First-principles data

gaseous Mo(C6H6)(CO)2 (name: (benzene)dicarbonylmolybdenum) was studied in binary-encounter-Bethe (BEB) theory on G0W0 levels//ωB97X-D3(BJ) (remark: not checked against measurements), where its electron-impact total ionization cross section (TICS) at 8 eV equals 0.666 Å², its electron-impact total ionization cross section (TICS) at 10 eV equals 2.11 Å², its electron-impact total ionization cross section (TICS) at 12 eV equals 3.63 Å², its electron-impact total ionization cross section (TICS) at 15 eV equals 6.34 Å², its electron-impact total ionization cross section (TICS) at 20 eV equals 11.9 Å² and its electron-impact total ionization cross section (TICS) at 30 eV equals 19.9 Å².

gaseous Rh(NO) (name: nitrosylrhodium) was studied in binary-encounter-Bethe (BEB) theory on G0W0 levels//ωB97X-D3(BJ) (remark: not checked against measurements), where its electron-impact total ionization cross section (TICS) at 8 eV equals 0.00686 Å², its electron-impact total ionization cross section (TICS) at 10 eV equals 0.891 Å², its electron-impact total ionization cross section (TICS) at 12 eV equals 2.03 Å², its electron-impact total ionization cross section (TICS) at 15 eV equals 3.50 Å², its electron-impact total ionization cross section (TICS) at 20 eV equals 5.58 Å² and its electron-impact total ionization cross section (TICS) at 30 eV equals 8.37 Å².